Simulation summary

We ran r2SCAN+rVV10 on the etch step (*O)3SiF + HCl(g) → (*O)2SiClF + *OH (HCl breaking the Si-O back bond) on a-SiO2 slab carrying 1.4 free OH per nm² of surface (attack on the 1.65 Å bond of the Si with pre-reaction bonds to F (1.58 Å) and O (1.63, 1.63, 1.65 Å), in a cell of 1.45 nm²) (remark: one patch of a glass that a learned potential made; one site of one small amorphous model; other bonds change too; the surface is metastable, as it has a lower form) and found that its interatomic distance between the newly bonded Si and Cl atoms in the product is 2.03 Å and its interatomic distance between the newly bonded O and H atoms in the product is 0.96 Å.
When gaseous MoCl3(NH2) (name: amidotrichloromolybdenum) is calculated with binary-encounter-Bethe (BEB) theory on Hartree-Fock orbitals with an ωB97M-V threshold (remark: not checked against measurements; Hartree-Fock's electronic state may differ from DFT's), the Maxwellian-averaged ionization rate coefficient at an electron temperature of 2 eV is 3e-16 m³/s, the Maxwellian-averaged ionization rate coefficient at an electron temperature of 3 eV is 2.6e-15 m³/s, the Maxwellian-averaged ionization rate coefficient at an electron temperature of 5 eV is 1.9e-14 m³/s and the Maxwellian-averaged ionization rate coefficient at an electron temperature of 10 eV is 1e-13 m³/s.
We ran DFT-LDA on wurtzite AlN with Ca on 16.7% of the cation sites and Ti on 16.7% of the cation sites ((0001) film at -1% biaxial strain, one quasi-random Al32Ca8Ti8N48 cell) (remark: not checked against measurements) and found that its cell length a is 3.197 Å and its c lattice parameter is 5.092 Å.
We ran a collision-limit estimate on ωB97M-V//PBE0-D3(BJ) on the gas-phase reaction TaCl5(py) → TaCl5 + pyridine (py: pyridine) (remark: not checked against measurements) and found that its log10 of an upper bound on the high-pressure rate constant in s⁻¹ at 200 °C is 5.3, its log10 of an upper bound on the high-pressure rate constant in s⁻¹ at 300 °C is 7.7 and its log10 of an upper bound on the high-pressure rate constant in s⁻¹ at 400 °C is 9.3.
When interstitial C in β-Si3N4 (P63/m) (net spin 1 μB at charge -1 and 0 μB at charge -2, in a metastable form at charge -1) is calculated with r2SCAN meta-GGA (remark: such values missed their lab check), the photoluminescence linewidth at 0 K for recombination of a conduction-band electron with the defect in charge state -1 is 0.42 eV and the FWHM at 0 K of the luminescence from hole capture by a centre of charge -2 is 0.57 eV.
We ran ωB97M-V//PBE0-D3(BJ) on the gas-phase reaction TaCl4(StBu) → TaCl4(SH) + Me2C=CH2 (remark: not checked against measurements) and found that its reaction enthalpy ΔHr at T = 298 K is 68.1 kJ mol⁻¹, its Gibbs energy change on reaction at 298 K and 1 bar is 13 kJ mol⁻¹, its Gibbs energy change on reaction at 500 K and 1 bar is -27 kJ mol⁻¹ and its Gibbs energy change on reaction at 700 K and 1 bar is -65 kJ mol⁻¹.
When gaseous GeMe(SiH3) (name: methyl(silyl)germanium) is calculated with ωB97X-D3(BJ), the Hirshfeld charge on Ge is 0.19 e, the Hirshfeld charge of the methyl ligand is -0.10 e and the Hirshfeld charge of the silyl group is -0.08 e.
When AbA/CaC/AbA-stacked 3-layer MoS2 (bottom-up stacking notation, uppercase anions, clamped-ion calculation in an external out-of-plane field D/ε0 (up is positive), top-minus-bottom vacuum potential difference with the external ramp removed) is calculated with r2SCAN+rVV10 (remark: not checked against measurements), the electrostatic potential step Δφ at 2 V/nm is 3079.4 mV.
When the reaction C2* → 2 C* on Si-terminated TiSi(210) (axes b < c < a) is calculated with harmonic transition-state theory on optB88-vdW//rev-vdW-DF2 (remark: the same calculation in rev-vdW-DF2 missed its lab check on barriers; the surface itself rearranges; only an estimate, as no saddle converged), the decadic logarithm of the forward rate coefficient in s⁻¹ at 200 °C is -1.2, the decadic logarithm of the forward rate coefficient in s⁻¹ at 300 °C is 1.3, the decadic logarithm of the forward rate coefficient in s⁻¹ at 400 °C is 3.1 and the log10 of the backward rate constant in site⁻¹ s⁻¹ at 300 °C and unit coverages is 7.1.
We ran ωB97X-D3(BJ) on the exchange reaction AlH(CH3)2(g) + Al(C2H5)3(g) → AlH(C2H5)(CH3)(g) + Al(C2H5)2(CH3)(g) and found that its length of the newly formed Al–C bond in the first product is 1.96 Å, its first-product Mayer bond order for the newly created Al–C bond is 1.02, its Hirshfeld partial charge on the Al atom of the first product is 0.55 e, its r(Al–C) for the bond formed in the second product is 1.96 Å, its Mayer bond order of the second product's new aluminum–carbon bond is 1.08 and its Hirshfeld atomic charge of Al in the second reaction product is 0.58 e.
When the gas-phase dissociative ionization e⁻ + Rh(O2CH)2 → Rh(O2CH)⁺ + O2CH + 2 e⁻ is calculated with CCSD(T)//ωB97X-D3(BJ) (remark: not checked against measurements), the thermochemical threshold at 0 K is 12.52 eV.
When manganese at the indium position (Mn_In) in zincblende indium phosphide (defect charge -1, spin moment 5 μB, concentration 1·10²⁰ cm⁻³, neglecting scattering by free electrons and holes) is calculated with r2SCAN + T-matrix and Boltzmann transport (remark: this method missed its lab check on dopants that give free carriers; the defect's scattering is probably a little low; leaves out scattering by the defect's spin or reorientation; the change in the bonds probably reaches beyond the atoms calculated), the lattice thermal conductivity κL at 300 K including only the force-constant perturbation of the defect is 47.6 W/m·K.
When the loss of one H atom from adsorbed CH3C(CH2)OH to the Ru(10-15) surface, leaving CH3C(CH)OH* and H* is calculated with optB88-vdW//rev-vdW-DF2 (remark: the same calculation in rev-vdW-DF2 missed its lab check), the transition-state energy relative to the adsorbed reactant is 0.59 eV and the energy of the activated complex relative to the reactant in the gas phase is -1.34 eV.
When an N vacancy near the pseudomorphic Al0.25Ga0.75N/GaN(0001) interface (1.6 Å into the Al0.25Ga0.75N from interface 2, the N face, (000-1), of GaN against Al0.25Ga0.75N, at a site bonded to 1 Al + 3 Ga) is calculated with HSE06 hybrid DFT (remark: one site in one model; one charge is only metastable; this method missed its lab check), the ε(0/-1) − E_VBM, GaN is 3.28 eV, the depth of the (0/-1) level below the GaN conduction band minimum is -0.07 eV, the ε(0/-1) − E_VBM, Al0.25Ga0.75N is 3.50 eV and the depth of the (0/-1) level below the Al0.25Ga0.75N conduction band minimum is 0.21 eV.
When gaseous CH3CHF (name: 1-fluoroethyl radical) is calculated with binary-encounter-Bethe (BEB) theory on Hartree-Fock orbitals with an ωB97M-V threshold (remark: not checked against measurements), the incident electron energy at maximum ionization cross section is 88 eV.
We ran RPBE//rev-vdW-DF2 on the loss of one H atom from adsorbed CH2C to the Ni(111) surface, leaving CHC* and H* (remark: not checked against measurements) and found that its energy change of the surface reaction, each species adsorbed on its own is 0.16 eV.
We ran r2SCAN+rVV10//rev-vdW-DF2 on the reaction Ir(C2H4)2(Cp)* → Ir(cyclo[CCHCHCHCH])(C2H4)2* + H* on Ir(111) (remark: this method puts whole depositions too far uphill) and found that its energy change of the surface reaction, each species adsorbed on its own is -3.01 eV.
When ε-Ti2N (P42/mnm) is calculated with RPBE + Boltzmann transport (remark: the same calculation in r2SCAN missed its lab check), the electrical resistivity due to phonon scattering at 673 K, current along a is 101 μΩ cm, the ρph along the c axis at 673 K is 37.7 μΩ cm and the phonon-limited electrical resistivity at 673 K, averaged over directions is 64.7 μΩ cm.
When Rh on Si's site in diamond cubic Si (Fd-3m) (net spin 1 μB at charge 0 and 0 μB at charge -1) is calculated with HSE06 hybrid DFT (remark: such values missed their lab check), the lattice relaxation energy in charge state 0, starting from the relaxed structure of charge state -1 is 0.19 eV, the Huang–Rhys factor in charge state 0, starting from the geometry of charge state -1 is 11, the 1D effective phonon energy ħΩ, charge 0, 0/-1 CCD is 17 meV, the lattice relaxation energy in charge state -1, starting from the relaxed structure of charge state 0 is 0.19 eV, the Huang–Rhys factor in charge state -1, starting from the geometry of charge state 0 is 11 and the 1D effective phonon energy ħΩ, charge -1, 0/-1 CCD is 17 meV.
We ran ωB97M-V/C-PCM//B3LYP-D4 on F⁻-mediated splitting of GeH2(OH)-SiH3 (SiGe model cluster) at its Ge–Si bond under aqueous conditions (microsolvated by 3 extra waters, 1 mol/L etchant, associative route) (remark: this method missed its lab check; no saddle was found, so a constrained structure stands in for it; in ωB97M-V/SMD it lies below a neighboring minimum, so is no barrier from that side) and found that its ΔG(TS3, Ge–O formation) vs. separated reactants at 25 °C is 124.6 kJ mol⁻¹.
We ran DFT (PBEsol) on rock salt Al0.83Sc0.17N with Lu on 4.17% of the cation sites (stress-free, one quasi-random Al38Sc8Lu2N48 cell) (remark: the same calculation in HSE06 missed its lab check) and found that its calculated band gap Eg (counting any defect levels) is 1.6 eV.
When a Zn atom (neighbours O at 1.84, 1.91 and 1.99 Å; nearest metal Ga at 2.73 Å; 2.75 Å from the defect) at an O vacancy (charge +2; the missing O was bonded to 2 Ga and 1 Zn; nearest metals Zn at 2.8 Å, Ga at 3.0 Å, Ga at 3.1 Å, Ga at 3.1 Å and Zn at 3.1 Å) in a-InGaZnO4 at a low density of 5.24 g/cm³ is calculated with LAK on r2SCAN geometries (remark: such values missed their lab check; a learned potential made the glass; includes a lasting rearrangement of the glass), the ⁶⁷Zn quadrupole coupling C_Q (eQV_zz/h) is 47.9 MHz and the quadrupole asymmetry parameter η is 0.69.
We ran LAK + Boltzmann transport with a constant mean free path on CaCu4P2 (calcium copper phosphide) (P4_2/mnm, No. 136) (r2SCAN-relaxed structure) (remark: the same calculation in r2SCAN missed its lab check; so anisotropic that a polycrystal's value can lie far from the mean) and found that its apparent carrier concentration from the magnitude of the mean Hall coefficient at 295 K is 1.09 ×10²² cm⁻³ and its μH/λ at 295 K (mean free path λ in nm) is 1.76 cm²/(V s).
When the reaction RuO4 → RuO3* + O* at a full inhibitor layer of butylphosphonic acid (bound by BuPO3H2 → PC4H10O3* + ½ H2; 5.4 per nm²), less one molecule per cell, on bare Cu(111) slab (1.48 nm² surface unit cell, gas-phase pressure of 10 Pa) is calculated with transition-state theory on optB88-vdW//r2SCAN+rVV10 (remark: not checked against measurements; from a constrained structure, not a true saddle; the adsorbed precursor is ionized, so this holds only at about one per cell; the inhibitors move aside, over an unknown barrier; the product can fall back, so it assumes a further step that takes 1 s; the reference layer relaxed to a lower form; the top may be a constrained point on the way into the layer; with estimated vibrations), the common logarithm of the net per-site reaction rate in s⁻¹ at 150 °C, competition from other reactions ignored is -4.6, the common logarithm of the net per-site reaction rate in s⁻¹ at 250 °C, competition from other reactions ignored is -6.1 and the common logarithm of the net per-site reaction rate in s⁻¹ at 350 °C, competition from other reactions ignored is -7.1.